DFT results

Calculations on the (11-20) surface of MnBi in P63/mmc (4.2 Å film) with WC yield a workfunction of 4.22 eV.

With GGA-PBEsol, we obtain for the (11-20) surface of GeSiCSn in R3m (5.7 Å film) a workfunction of 4.83 eV.

With GGA-PBE, we obtain for the (10-10) surface of Sc2YN3 in P-3m1 (5.6 Å film) a workfunction of 3.71 eV.

Calculations on the (11-20) surface of NbZrHfN3 in P3m1 (7.9 Å film) with r²SCAN yield a workfunction of 3.24 eV.

Calculations on the (001) surface of C54 TiSi2 in Fddd (4.2 Å film) with GGA-PBEsol yield a workfunction of 4.06 eV. In the lab, TiSi2 (Fddd) shows a work function of 3.95 eV.

With GGA-PBEsol, we obtain for the (001) surface of brezinaite (Cr3S4) in C2/m (16.2 Å film) a workfunction of 5.20 eV.

With GGA-PBE, we obtain for a (111)-oriented film of Pd (about 13 Å thick) a workfunction of 5.23 eV.

Calculations on the (100) surface of Cu4AgCo2 in C2/m (10.5 Å film) with r²SCAN yield a workfunction of 4.56 eV.

Calculations on a (110) film of EuO (about 9 Å thick, with Y for the outermost Eu) with GGA-PBEsol yield a workfunction of 3.31 eV.

With r2SCAN+rVV10, we obtain for the (010) surface of Mo2WTaSi8 in Cmm2 (11.8 Å film) a workfunction of 4.55 eV.

With GGA-PBE, we obtain for the (010) surface of CGeSi4 in Imm2 (7.2 Å film) a workfunction of 4.81 eV.

With r²SCAN, we obtain for the (100) surface of Nd2CuO4 in I4/mmm (3.9 Å film) (remark: doubtful) a workfunction of 4.44 eV.